DFT results

Formula	Space group	Method	Remark	Result	experiment
GaBa₂K₂Ge₂	No. 166	r2SCAN	-	E_form -0.37 eV per atom	-
Sc₅Gd₃O₁₂	No. 230	r2SCAN	the magnetic order is undecided	magnetic moment 0.00 Bohr magnetons per atom	-
CuBiSe₂ (011̄3)	No. 156	r2SCAN+rVV10	-	surface energy γ 0.41 J/m²	-
VTi₂LiN₄	No. 166	r2SCAN	-	calculated electronic band gap 0.00 eV	-
Hg₂Y (112̄2)	No. 191	r2SCAN	-	surface energy γ 0.89 J/m²	-
WSc₂B₆	No. 166	r2SCAN	-	D_calc 6.75 g cm⁻³; formation energy ΔEcp relative to the most competing phases -104 meV per atom; cohesive energy Ec 6.76 eV per atom; DOS at EF 0.08 per eV per atom	-
β-sodium borohydride	No. 137	r2SCAN	-	E_form -0.38 eV per atom	NaBH4 (Fm-3m): formation enthalpy = -188.6 kJ/mol (298 K)
Sn₂Au₇C	No. 2	r2SCAN	-	E_form -0.01 eV per atom	-
Pd₁₁Ni₂Sr₅	No. 166	r2SCAN	the magnetic order is undecided	magnetic moment 0.11 Bohr magnetons per atom	-
SnSc₂	No. 129	r2SCAN	-	magnetic moment 0.00 Bohr magnetons per atom	-
MnCuNaGeO₄	No. 7	r2SCAN+U	-	D_calc 4.43 g cm⁻³; formation energy ΔEcp relative to the most competing phases 71 meV per atom	-
RhAlBaO₄	No. 2	r2SCAN	-	E_form -2.40 eV per atom	-